When lone Rh adatom on a suspended 1H-MoS₂ sheet, one layer thick, with a 21.8° tilt boundary of pentagons and heptagons with Mo-Mo bonds (at the transition state for crossing the sheet) is calculated with r²SCAN+rVV10 (remark: the spin state depends on the k-mesh), the Hirshfeld moment of Rh is 0.15 μB and the net spin moment is 3 μB.